Relaxed structures from a DFT study of interstitial H near the interface of pseudomorphic Al0.25Ga0.75As on GaAs(001)

They can include metastable forms and reference structures, such as a clean host or a free molecule. Learned potentials proposed many of the starting structures, and made any amorphous part.

A periodic cell (Al12As96Ga84H, charge -1), relaxed in r2SCAN:
193
Lattice="11.3359 0 0 0 11.3359 0 0 0 34.0223" pbc="T T T"
As 1.402 1.426 0.711
As 7.069 1.426 0.714
As 4.241 4.263 0.715
As 9.907 4.265 0.712
As 1.398 7.096 0.719
As 7.069 7.094 0.711
As 4.239 9.933 0.712
As 9.907 9.933 0.712
Ga 2.822 0.011 2.127
Ga 8.49 0.011 2.128
Ga 5.657 2.844 2.129
Ga 11.324 2.845 2.126
Ga 2.822 5.679 2.129
Ga 8.49 5.679 2.127
Ga 5.656 8.513 2.126
Ga 11.321 8.515 2.131
As 4.243 1.424 3.544
As 9.911 1.425 3.543
As 1.408 4.259 3.544
As 7.076 4.259 3.544
As 4.243 7.093 3.544
As 9.91 7.092 3.545
As 1.408 9.928 3.544
As 7.076 9.927 3.543
Ga 5.661 0.007 4.958
Ga 11.329 0.007 4.958
Ga 2.827 2.841 4.957
Ga 8.495 2.841 4.957
Ga 5.661 5.675 4.958
Ga 11.329 5.676 4.958
Ga 2.827 8.51 4.957
Ga 8.495 8.509 4.957
As 1.414 1.42 6.371
As 7.081 1.422 6.372
As 4.248 4.255 6.372
As 9.915 4.255 6.372
As 1.413 7.09 6.373
As 7.082 7.089 6.371
As 4.247 9.924 6.372
As 9.915 9.923 6.372
Ga 2.832 0.004 7.789
Ga 8.5 0.004 7.788
Ga 5.666 2.838 7.79
Ga 11.334 2.836 7.785
Ga 2.832 5.671 7.787
Ga 8.5 5.672 7.789
Ga 5.667 8.506 7.785
Ga 11.334 8.506 7.79
As 4.251 1.417 9.202
As 9.921 1.418 9.199
As 1.418 4.249 9.197
As 7.086 4.253 9.202
As 4.255 7.086 9.197
As 9.92 7.085 9.203
As 1.419 9.92 9.202
As 7.086 9.919 9.199
Ga 0.002 0.002 10.62
Ga 2.835 2.834 10.62
Ga 8.507 2.834 10.618
Ga 0.004 5.663 10.616
Ga 5.671 5.671 10.62
Ga 2.842 8.502 10.616
Ga 8.503 8.503 10.62
Ga 5.671 11.334 10.618
As 1.421 1.415 12.033
As 7.092 1.413 12.024
As 9.926 4.247 12.031
As 4.255 4.251 12.028
As 1.432 7.074 12.019
As 7.09 7.084 12.034
As 4.259 9.915 12.031
As 9.925 9.917 12.029
Ga 5.676 2.832 13.438
Ga 8.511 5.665 13.45
Ga 0.017 8.489 13.428
Ga 2.841 11.332 13.45
Ga 8.508 11.335 13.45
Ga 0.007 2.832 13.457
Ga 2.842 5.665 13.456
Ga 5.675 8.5 13.458
As 4.263 1.418 14.849
As 9.947 7.079 14.845
As 1.429 9.895 14.844
As 9.924 1.411 14.865
As 1.427 4.248 14.868
As 7.093 4.242 14.852
As 4.26 7.079 14.869
As 7.097 9.918 14.864
Ga 5.675 0.007 16.278
Ga 2.851 2.827 16.282
Ga 8.505 2.833 16.286
Ga 0.01 5.666 16.291
Ga 5.685 5.656 16.281
Ga 2.841 8.496 16.293
Ga 8.541 8.499 16.262
Ga 0.008 11.302 16.258
As 1.437 1.363 17.648
As 7.092 1.413 17.7
As 4.264 4.247 17.695
As 9.928 4.24 17.693
As 1.426 7.078 17.709
As 7.146 7.066 17.652
As 4.271 9.922 17.684
As 9.931 9.916 17.702
Ga 5.736 8.491 19.041
Ga 0.021 2.77 19.052
Ga 5.677 2.832 19.126
Ga 2.851 5.66 19.139
Ga 8.522 5.663 19.131
Ga 0.008 8.498 19.134
Ga 2.843 11.324 19.119
Ga 8.509 11.335 19.131
As 4.329 7.127 20.448
As 4.251 1.414 20.539
As 9.923 1.426 20.532
As 1.399 4.172 20.457
As 7.084 4.261 20.546
As 7.088 9.91 20.527
As 9.92 7.096 20.563
As 1.41 9.933 20.551
Al 0.019 5.609 21.894
Al 5.624 5.675 21.948
Ga 2.898 8.519 21.901
Al 11.319 0.011 21.974
Ga 8.51 2.848 21.966
Ga 2.838 2.854 21.96
Ga 8.492 8.518 21.988
Al 5.669 11.329 21.952
As 2.06 6.464 22.761
As 1.407 1.431 23.381
As 7.096 1.401 23.369
As 4.312 4.196 23.403
As 9.918 4.286 23.386
As 7.056 7.084 23.378
As 4.237 9.941 23.388
As 9.877 9.972 23.405
H 0.738 7.698 23.989
Ga 2.807 0.014 24.817
Ga 8.48 0.023 24.807
Ga 5.699 2.788 24.791
Ga 11.326 2.855 24.8
Ga 2.884 5.62 24.817
Ga 8.483 5.694 24.818
Ga 5.649 8.513 24.8
Ga 11.221 8.602 24.903
As 4.235 1.428 26.235
As 9.9 1.444 26.23
As 1.393 4.276 26.235
As 7.067 4.255 26.227
As 4.226 7.111 26.236
As 7.058 9.937 26.231
As 9.844 7.123 26.285
As 1.381 9.979 26.275
Al 5.64 0.011 27.642
Ga 2.809 2.85 27.645
Ga 8.486 2.86 27.648
Al 5.647 5.685 27.632
Al 11.301 5.699 27.637
Ga 2.8 8.532 27.647
Al 11.314 0.048 27.666
Ga 8.44 8.519 27.683
As 1.395 1.448 29.088
As 7.063 1.429 29.061
As 4.234 4.271 29.06
As 9.906 4.275 29.071
As 1.391 7.1 29.064
As 7.034 7.092 29.091
As 4.231 9.935 29.073
As 9.894 9.945 29.068
Ga 2.814 0.017 30.483
Ga 8.48 0.019 30.483
Ga 5.65 2.849 30.473
Ga 11.318 2.865 30.493
Ga 2.814 5.685 30.475
Ga 8.48 5.685 30.483
Ga 5.631 8.515 30.496
Ga 11.312 8.522 30.476
As 4.235 1.433 31.903
As 9.901 1.435 31.906
As 1.403 4.274 31.913
As 7.066 4.262 31.904
As 4.222 7.096 31.916
As 9.9 7.102 31.904
As 1.398 9.932 31.905
As 7.065 9.933 31.905
Al 5.651 0.015 33.313
Al 11.318 0.015 33.312
Ga 2.82 2.849 33.318
Ga 8.484 2.848 33.319
Al 5.651 5.68 33.313
Al 11.319 5.688 33.316
Ga 2.81 8.516 33.324
Ga 8.485 8.517 33.317

A periodic cell (Al12As96Ga84H, net moment 1 μB), relaxed in r2SCAN:
193
Lattice="11.3359 0 0 0 11.3359 0 0 0 34.0223" pbc="T T T"
As 1.421 1.425 0.712
As 7.09 1.424 0.697
As 4.265 4.26 0.694
As 9.923 4.257 0.701
As 1.416 7.086 0.706
As 7.092 7.09 0.712
As 4.258 9.928 0.705
As 9.927 9.935 0.694
Ga 2.837 0.004 2.125
Ga 8.506 0.006 2.118
Ga 0.002 2.843 2.124
Ga 5.673 2.839 2.118
Ga 2.842 5.671 2.117
Ga 8.51 5.671 2.124
Ga 0.001 8.512 2.117
Ga 5.67 8.507 2.125
As 4.256 1.422 3.537
As 9.922 1.421 3.538
As 1.422 4.258 3.538
As 7.087 4.255 3.538
As 4.253 7.088 3.539
As 9.925 7.091 3.538
As 1.418 9.923 3.539
As 7.088 9.926 3.537
Ga 0 0.003 4.955
Ga 5.67 0.004 4.954
Ga 2.836 2.837 4.954
Ga 8.503 2.836 4.954
Ga 0.004 5.673 4.954
Ga 5.669 5.67 4.955
Ga 2.834 8.504 4.955
Ga 8.503 8.505 4.953
As 1.418 1.419 6.37
As 7.086 1.419 6.371
As 4.252 4.253 6.371
As 9.921 4.254 6.369
As 1.418 7.088 6.373
As 7.086 7.087 6.37
As 4.252 9.921 6.369
As 9.919 9.921 6.371
Ga 2.833 0 7.787
Ga 8.501 0 7.788
Ga 5.667 2.834 7.788
Ga 11.335 2.835 7.787
Ga 2.833 5.668 7.789
Ga 8.501 5.668 7.787
Ga 5.667 8.502 7.787
Ga 11.334 8.503 7.789
As 4.249 1.416 9.203
As 9.917 1.417 9.202
As 1.415 4.25 9.203
As 7.084 4.251 9.202
As 4.249 7.085 9.203
As 9.917 7.085 9.203
As 1.415 9.919 9.203
As 7.083 9.918 9.203
Ga 2.83 2.831 10.621
Ga 8.498 2.832 10.621
Ga 5.665 5.666 10.62
Ga 11.332 5.665 10.621
Ga 2.83 8.5 10.621
Ga 8.498 8.5 10.621
Ga 5.664 11.333 10.621
Ga 11.332 11.334 10.62
As 1.413 1.413 12.035
As 7.081 1.414 12.035
As 4.247 4.248 12.035
As 9.915 4.248 12.036
As 1.413 7.082 12.035
As 7.08 7.082 12.035
As 4.246 9.916 12.036
As 9.915 9.917 12.035
Ga 5.662 2.829 13.455
Ga 11.33 2.828 13.455
Ga 2.828 5.663 13.454
Ga 8.495 5.663 13.455
Ga 5.661 8.496 13.455
Ga 11.329 8.498 13.454
Ga 2.827 11.331 13.455
Ga 8.496 11.331 13.455
As 4.244 1.412 14.867
As 9.912 1.412 14.868
As 1.412 4.244 14.866
As 7.078 4.246 14.868
As 4.243 7.079 14.868
As 9.91 7.081 14.866
As 1.41 9.913 14.868
As 7.079 9.913 14.867
Ga 2.826 2.826 16.291
Ga 8.494 2.828 16.291
Ga 5.658 5.66 16.289
Ga 11.326 5.66 16.283
Ga 2.825 8.494 16.291
Ga 8.492 8.495 16.291
Ga 5.659 11.328 16.286
Ga 11.326 11.328 16.289
As 1.407 1.407 17.7
As 7.074 1.408 17.698
As 4.243 4.243 17.702
As 9.913 4.247 17.699
As 1.403 7.073 17.696
As 7.074 7.076 17.7
As 4.243 9.913 17.699
As 9.91 9.912 17.702
Ga 5.659 2.822 19.125
Ga 11.327 2.826 19.123
Ga 2.817 5.657 19.122
Ga 8.492 5.66 19.123
Ga 5.656 8.493 19.125
Ga 11.323 8.487 19.123
Ga 2.823 11.325 19.125
Ga 8.489 11.329 19.125
As 4.238 1.408 20.538
As 9.905 1.414 20.533
As 1.409 4.235 20.541
As 7.08 4.238 20.533
As 4.23 7.077 20.53
As 9.901 7.078 20.541
As 1.407 9.9 20.53
As 7.074 9.908 20.538
Al 5.644 5.649 21.943
Al 11.316 11.314 21.943
Ga 2.835 2.829 21.979
Ga 8.494 2.828 21.974
Al 11.322 5.656 21.957
Ga 2.812 8.482 21.971
Ga 8.496 8.505 21.979
Al 5.653 11.323 21.96
As 1.406 1.381 23.348
As 7.048 7.076 23.348
As 7.07 1.403 23.372
As 9.911 4.245 23.386
As 4.242 4.259 23.38
As 1.394 7.064 23.372
As 4.236 9.906 23.374
As 9.925 9.912 23.38
Ga 5.653 2.828 24.795
Ga 11.323 2.776 24.786
Ga 8.442 5.657 24.786
Ga 5.648 8.483 24.807
Ga 2.814 11.318 24.807
Ga 8.495 11.322 24.795
Ga 2.776 5.657 24.851
Ga 11.324 8.446 24.851
As 4.255 1.393 26.209
As 9.894 1.406 26.221
As 1.439 4.117 26.189
As 7.072 4.228 26.221
As 4.239 7.074 26.226
As 9.783 7.11 26.189
As 1.404 9.909 26.226
As 7.059 9.925 26.209
H 1.26 6.93 26.314
Al 0.305 5.975 27.314
Al 5.682 0.016 27.642
Al 5.663 5.662 27.633
Al 11.328 11.332 27.633
Ga 2.84 2.778 27.652
Ga 8.568 2.902 27.675
Ga 2.808 8.478 27.663
Ga 8.444 8.51 27.652
As 10.069 4.403 28.907
As 7.112 1.446 29.038
As 4.263 9.933 29.047
As 1.401 1.401 29.07
As 4.241 4.247 29.051
As 7.067 7.071 29.07
As 9.913 9.91 29.051
As 1.442 7.112 29.158
Ga 11.306 2.901 30.41
Ga 8.568 5.639 30.409
Ga 8.509 0.014 30.468
Ga 5.68 2.843 30.468
Ga 2.849 5.663 30.515
Ga 5.665 8.512 30.478
Ga 11.33 8.518 30.514
Ga 2.843 11.335 30.478
As 4.258 1.427 31.889
As 9.933 1.448 31.864
As 1.413 4.241 31.896
As 7.114 4.267 31.864
As 4.269 7.093 31.912
As 9.907 7.083 31.895
As 1.423 9.938 31.911
As 7.093 9.928 31.889
Al 0.003 0.032 33.3
Al 5.673 0.007 33.303
Ga 2.837 2.836 33.311
Ga 8.507 2.841 33.295
Al 0.003 5.673 33.302
Al 5.698 5.673 33.3
Ga 2.836 8.506 33.319
Ga 8.502 8.507 33.311

A periodic cell (Al12As96Ga84H, net moment 1 μB), relaxed in r2SCAN:
193
Lattice="11.3359 0 0 0 11.3359 0 0 0 34.0223" pbc="T T T"
As 1.422 1.424 0.71
As 7.09 1.428 0.715
As 4.264 4.265 0.715
As 9.926 4.265 0.71
As 1.423 7.102 0.719
As 7.091 7.091 0.71
As 4.26 9.933 0.71
As 9.939 9.934 0.718
Ga 2.838 0.008 2.129
Ga 8.508 0.008 2.129
Ga 0.003 2.842 2.127
Ga 5.674 2.843 2.133
Ga 2.839 5.677 2.129
Ga 8.505 5.675 2.13
Ga 0.011 8.516 2.139
Ga 5.673 8.509 2.127
As 4.255 1.423 3.544
As 9.924 1.424 3.543
As 1.419 4.258 3.542
As 7.089 4.259 3.547
As 4.256 7.092 3.543
As 9.924 7.092 3.543
As 7.088 9.926 3.542
As 1.424 9.93 3.551
Ga 0.001 0.006 4.961
Ga 5.669 0.003 4.958
Ga 2.834 2.838 4.957
Ga 8.503 2.838 4.958
Ga 0 5.672 4.957
Ga 5.668 5.673 4.959
Ga 2.837 8.506 4.96
Ga 8.502 8.506 4.957
As 1.417 1.421 6.373
As 7.085 1.419 6.372
As 4.25 4.254 6.372
As 9.919 4.254 6.372
As 1.417 7.087 6.372
As 7.085 7.088 6.372
As 4.252 9.922 6.373
As 9.918 9.922 6.372
Ga 2.831 -0.001 7.787
Ga 8.498 -0.001 7.786
Ga 5.664 2.833 7.786
Ga 11.332 2.834 7.787
Ga 2.83 5.667 7.786
Ga 8.498 5.667 7.786
Ga 5.665 8.501 7.787
Ga 11.332 8.501 7.786
As 4.247 1.415 9.201
As 9.915 1.415 9.2
As 1.413 4.249 9.2
As 7.08 4.249 9.201
As 4.247 7.083 9.2
As 9.914 7.083 9.2
As 1.412 9.917 9.2
As 7.08 9.917 9.2
Ga 2.826 2.829 10.615
Ga 8.494 2.829 10.615
Ga 5.66 5.663 10.615
Ga 11.328 5.662 10.614
Ga 2.826 8.496 10.615
Ga 8.493 8.496 10.614
Ga 5.66 11.33 10.615
Ga 11.328 11.331 10.615
As 1.408 1.411 12.029
As 7.076 1.41 12.028
As 4.242 4.245 12.028
As 9.911 4.245 12.03
As 1.408 7.077 12.027
As 7.076 7.079 12.03
As 4.243 9.913 12.029
As 9.908 9.912 12.027
Ga 5.656 2.824 13.441
Ga 11.324 2.824 13.445
Ga 2.821 5.658 13.443
Ga 8.49 5.658 13.443
Ga 5.656 8.492 13.445
Ga 11.321 8.489 13.438
Ga 2.822 11.326 13.443
Ga 8.49 11.326 13.443
As 1.4 9.903 14.849
As 4.239 1.408 14.857
As 9.905 1.405 14.858
As 1.405 4.24 14.86
As 7.072 4.239 14.855
As 4.236 7.074 14.858
As 9.906 7.075 14.858
As 7.073 9.909 14.86
Ga 2.821 2.82 16.275
Ga 8.484 2.82 16.272
Ga 5.652 5.652 16.268
Ga 11.32 5.654 16.272
Ga 2.81 8.488 16.269
Ga 8.486 8.488 16.275
Ga 5.653 11.325 16.272
Ga 11.32 11.315 16.265
As 1.402 1.389 17.677
As 7.067 1.404 17.69
As 4.239 4.238 17.689
As 9.902 4.235 17.684
As 1.398 7.068 17.689
As 7.064 7.067 17.683
As 4.225 9.909 17.676
As 9.903 9.906 17.689
Ga 5.651 2.819 19.11
Ga 11.317 2.799 19.083
Ga 2.816 5.65 19.103
Ga 8.48 5.648 19.098
Ga 5.633 8.485 19.081
Ga 11.314 8.482 19.104
Ga 2.817 11.321 19.106
Ga 8.483 11.321 19.104
As 4.231 1.404 20.53
As 9.904 1.4 20.523
As 1.403 4.202 20.495
As 7.071 4.234 20.529
As 4.231 7.075 20.519
As 9.891 7.066 20.518
As 1.399 9.9 20.522
As 7.036 9.906 20.495
Ga 8.489 2.813 21.948
Al 11.311 5.605 21.889
Al 5.646 5.657 21.934
Ga 2.811 8.486 21.942
Ga 8.434 8.482 21.901
Al 5.648 11.32 21.941
Al 11.319 11.313 21.936
Ga 2.813 2.816 21.953
As 1.404 6.989 23.287
As 9.837 9.908 23.295
As 1.396 1.391 23.373
As 7.069 1.401 23.365
As 4.241 4.246 23.362
As 9.907 4.234 23.361
As 7.058 7.066 23.361
As 4.233 9.906 23.369
Ga 11.156 8.315 24.565
Ga 2.914 0.079 24.788
Ga 11.326 2.823 24.789
Ga 5.692 2.863 24.781
Ga 2.815 5.649 24.786
Ga 8.48 5.647 24.78
Ga 5.656 8.493 24.788
Ga 8.483 11.317 24.787
H 0.812 9.284 25.468
As 9.91 1.405 26.208
As 4.305 1.476 26.22
As 1.41 4.239 26.213
As 7.088 4.256 26.223
As 4.235 7.08 26.206
As 9.88 7.051 26.207
As 7.071 9.912 26.212
As 1.744 10.248 26.564
Al 5.679 0.013 27.635
Ga 2.844 2.849 27.648
Ga 8.51 2.84 27.64
Al 0.004 5.674 27.617
Al 5.67 5.679 27.628
Ga 8.501 8.508 27.628
Al 11.323 0.089 27.72
Ga 2.924 8.489 27.731
As 7.094 1.423 29.06
As 1.424 1.477 29.112
As 4.261 4.272 29.06
As 9.933 4.27 29.055
As 1.415 7.087 29.055
As 7.088 7.094 29.055
As 4.317 9.938 29.113
As 9.923 9.926 29.055
Ga 2.845 0.015 30.487
Ga 8.514 0.012 30.485
Ga 5.675 2.846 30.477
Ga 0.014 2.891 30.516
Ga 2.842 5.684 30.486
Ga 8.508 5.678 30.47
Ga 0.006 8.513 30.478
Ga 5.719 8.518 30.517
As 4.261 1.433 31.904
As 9.93 1.438 31.901
As 1.434 4.289 31.931
As 7.094 4.262 31.895
As 4.265 7.1 31.902
As 9.924 7.095 31.896
As 1.425 9.928 31.896
As 7.12 9.937 31.93
Al 0.008 0.013 33.31
Al 5.678 0.014 33.319
Ga 2.845 2.847 33.328
Ga 8.507 2.845 33.319
Al 0.005 5.694 33.327
Al 5.676 5.677 33.312
Ga 2.843 8.513 33.319
Ga 8.526 8.511 33.335

A periodic cell (Al12As96Ga84H, charge -1), relaxed in r2SCAN:
193
Lattice="11.3359 0 0 0 11.3359 0 0 0 34.0223" pbc="T T T"
As 1.41 1.41 0.7
As 7.091 1.418 0.704
As 9.918 4.245 0.703
As 4.255 4.265 0.712
As 1.416 7.088 0.701
As 7.071 7.081 0.712
As 4.248 9.92 0.701
As 9.926 9.926 0.7
Ga 8.506 0.001 2.114
Ga -0.001 2.83 2.114
Ga 5.672 2.837 2.112
Ga 2.832 5.676 2.118
Ga 8.499 5.664 2.113
Ga 0.004 8.507 2.112
Ga 5.66 8.504 2.118
Ga 2.829 11.332 2.112
As 4.251 1.416 3.529
As 9.921 1.416 3.539
As 1.416 4.251 3.533
As 7.085 4.251 3.539
As 4.248 7.089 3.542
As 9.92 7.085 3.529
As 1.416 9.919 3.541
As 7.085 9.92 3.533
Ga 0 0 4.948
Ga 5.668 0.001 4.942
Ga 2.835 2.834 4.941
Ga 8.502 2.833 4.946
Ga -0.001 5.668 4.942
Ga 5.667 5.669 4.946
Ga 8.502 8.501 4.941
Ga 2.832 8.504 4.951
As 1.419 1.417 6.363
As 7.085 1.416 6.363
As 4.251 4.25 6.363
As 9.92 4.251 6.363
As 1.415 7.083 6.365
As 7.086 7.085 6.363
As 4.252 9.921 6.365
As 9.919 9.916 6.363
Ga 2.835 0 7.777
Ga 0.002 2.834 7.774
Ga 5.668 2.833 7.775
Ga 2.834 5.667 7.775
Ga 8.503 5.667 7.775
Ga -0.001 8.501 7.776
Ga 5.669 8.502 7.775
Ga 8.502 11.334 7.774
As 4.253 1.416 9.193
As 9.92 1.416 9.191
As 1.418 4.249 9.192
As 7.086 4.249 9.192
As 4.252 7.083 9.191
As 9.92 7.083 9.193
As 1.418 9.917 9.192
As 7.086 9.918 9.192
Ga 2.835 2.833 10.606
Ga 8.504 2.832 10.606
Ga 0.001 5.666 10.606
Ga 5.669 5.667 10.605
Ga 2.836 8.5 10.606
Ga 8.503 8.5 10.606
Ga 0.001 11.335 10.605
Ga 5.67 11.334 10.606
As 1.419 1.415 12.02
As 7.087 1.414 12.021
As 4.253 4.249 12.021
As 9.921 4.248 12.021
As 1.419 7.082 12.021
As 7.087 7.083 12.021
As 4.254 9.916 12.021
As 9.92 9.917 12.02
Ga 0.003 2.831 13.438
Ga 5.67 2.831 13.436
Ga 2.836 5.665 13.437
Ga 8.504 5.666 13.436
Ga 0.001 8.499 13.434
Ga 5.671 8.499 13.437
Ga 2.837 11.334 13.435
Ga 8.504 11.333 13.438
As 4.253 1.414 14.85
As 7.088 4.248 14.847
As 4.254 7.082 14.849
As 9.921 7.083 14.85
As 1.42 9.916 14.844
As 9.922 1.414 14.851
As 1.421 4.247 14.852
As 7.089 9.915 14.852
Ga 2.837 2.829 16.271
Ga 8.504 2.832 16.267
Ga 0.002 5.665 16.266
Ga 5.672 5.664 16.264
Ga 2.835 8.5 16.262
Ga 8.506 8.498 16.271
Ga 0.005 11.33 16.264
Ga 5.67 11.333 16.266
As 1.42 1.407 17.679
As 7.087 1.414 17.677
As 4.258 4.249 17.678
As 9.922 4.248 17.677
As 1.42 7.084 17.674
As 7.087 7.077 17.678
As 4.251 9.916 17.673
As 9.928 9.916 17.679
Ga 8.51 -0.001 19.094
Ga 0 2.825 19.094
Ga 5.673 2.83 19.101
Ga 2.838 5.669 19.091
Ga 8.505 5.663 19.101
Ga 0.008 8.497 19.102
Ga 5.666 8.497 19.091
Ga 2.838 11.328 19.102
As 4.256 1.411 20.511
As 9.918 1.418 20.515
As 1.422 4.247 20.491
As 7.093 4.242 20.518
As 4.255 7.08 20.511
As 9.924 7.079 20.511
As 1.423 9.912 20.521
As 7.088 9.914 20.491
Al 0.001 -0.001 21.934
Ga 2.831 2.834 21.92
Al 0.002 5.645 21.922
Al 5.673 5.662 21.93
Ga 2.842 8.493 21.944
Ga 8.501 8.505 21.92
Al 5.69 11.333 21.922
Ga 8.505 2.83 21.957
As 1.409 1.439 23.327
As 4.262 4.231 23.334
As 1.411 7.06 23.328
As 7.105 7.073 23.334
As 4.276 9.925 23.328
As 9.896 9.926 23.326
As 7.092 1.404 23.363
As 9.931 4.244 23.363
Ga 2.832 0.012 24.72
Ga 2.808 5.618 24.734
Ga 5.718 8.528 24.734
Ga 11.323 8.504 24.72
Ga 8.529 0.012 24.804
Ga 5.667 2.818 24.785
Ga 11.323 2.806 24.804
Ga 8.518 5.669 24.786
As 1.435 9.9 26.035
As 4.385 6.95 26.066
As 4.234 1.409 26.191
As 1.409 4.247 26.198
As 7.109 4.227 26.192
As 9.927 7.102 26.191
As 7.088 9.926 26.198
As 9.967 1.368 26.26
H 3.511 7.824 26.925
Al 5.656 -0.001 27.622
Ga 2.828 2.84 27.63
Ga 8.526 2.809 27.62
Al 5.719 5.617 27.648
Al 0.001 5.68 27.622
Ga 8.496 8.508 27.63
Al 0.126 11.21 27.663
Ga 1.974 9.361 28.425
As 7.072 1.423 29.036
As 9.912 4.263 29.035
As 1.423 1.439 29.057
As 4.257 4.247 29.051
As 1.416 7.03 29.061
As 7.089 7.078 29.051
As 4.305 9.92 29.062
As 9.896 9.913 29.056
Ga 2.875 0.023 30.465
Ga 5.67 2.831 30.469
Ga 0.008 2.863 30.451
Ga 2.829 5.653 30.473
Ga 8.505 5.666 30.47
Ga 5.683 8.507 30.473
Ga 11.314 8.461 30.464
Ga 8.473 11.328 30.452
As 4.258 1.445 31.925
As 9.92 1.416 31.862
As 7.086 4.25 31.888
As 1.416 4.251 31.914
As 4.25 7.086 31.884
As 9.892 7.078 31.925
As 1.417 9.918 31.868
As 7.085 9.919 31.914
Al 5.668 0.007 33.311
Ga 2.834 2.845 33.328
Ga 8.511 2.825 33.29
Al 5.665 5.671 33.295
Al 11.329 5.668 33.31
Ga 2.824 8.512 33.292
Ga 8.492 8.502 33.328
Al 0.004 11.332 33.279
